DFT results

SevenNet-l3i5 (machine-learned potential) gives Au3Sn3Bi (space group #148) (remark: doubtful: it relaxed to a cell whose proportions differ from the given one's by over 8%; without LO-TO splitting) a highest zone-center phonon of 141 cm-1.